According to LAK on r²SCAN geometries, a Zn atom (neighbours O at 2.02, 2.04, 2.06, 2.18 and 2.19 Å; nearest metal In at 3.01 Å; 2.25 Å from the defect) at interstitial H (charge +1; as a hydroxyl; nearest metals Zn at 2.2 Å, In at 2.6 Å, Ga at 2.7 Å, In at 2.8 Å and Ga at 2.9 Å) in a-InGaZnO$_{4}$ (remark: such values missed their lab check; a learned potential made the glass) has a ⁶⁷Zn C_Q of -15.0 MHz and an electric-field-gradient (EFG) asymmetry η of 0.68.
According to DFT (r2SCAN), an O vacancy decorated with H and F near the interface of amorphous HfO$_{2}$ on amorphous In$_{3}$GaZn$_{2}$O$_{8}$ (a-HfO$_{2}$ side of interface 1, d = 0.1 Å) (remark: one site in one model; this method missed its lab check) has an O–H bond length in charge state +2 of 0.969 Å, a harmonic O-H stretching-mode wavenumber (q = +2) of 3675 cm^-1, an anharmonic O-H stretch vibration wavenumber, q = +2 of 3491 cm^-1, a harmonic O–²H stretching frequency, charge state +2 of 2675 cm^-1 and an anharmonic stretch wavenumber of the O-D bond, charge +2 of 2577 cm^-1.